Calculated properties

r2SCAN+rVV10 run on Sc/Ta co-substituted rutile TiO2 (1 Sc and 1 Ta per 8 f.u., each replacing one Ti), most stable of the configurations tested, unstressed, monoclinic Cm (remark: not checked against measurements; functionals give different space groups) finished: computed band gap = 2.38 eV
scalar-relativistic Hartree-Fock run on hydrogen–lithium neutral-atom pair in isolation, lowest electronic state found, head-on collision, vs. center-of-mass energy (remark: not checked against measurements) finished: turning-point distance for a collision energy of 1 eV = 1.016 Å, turning-point distance for a collision energy of 3 eV = 0.889 Å, turning-point distance for a collision energy of 10 eV = 0.661 Å, turning-point distance for a collision energy of 30 eV = 0.397 Å, turning-point distance for a collision energy of 100 eV = 0.194 Å, turning-point distance for a collision energy of 300 eV = 0.0947 Å
LAK on r2SCAN geometries run on amorphous 2:1:2 indium-gallium-zinc oxide, O atom (bonded to 2 In and 1 Ga at 1.81 to 2.10 Å), quenched sample no. 4, free of defects (remark: such values missed their lab check; a learned potential made the glass) finished: C_Q (e²qQ/h) of ¹⁷O = 4.93 MHz
r²SCAN run on H at an interstitial site in amorphous In-Ga-Zn oxide (In:Ga:Zn = 10:1:1 at. ratio), 177-atom model no. 3 (remark: a learned potential made the glass; not checked against measurements; the RPA puts such levels lower in energy; the trap may ionise in a larger cell) finished: thermodynamic (+1/-1) level measured downwards from the conduction band minimum, with the site optimized separately for each charge state = -1.26 eV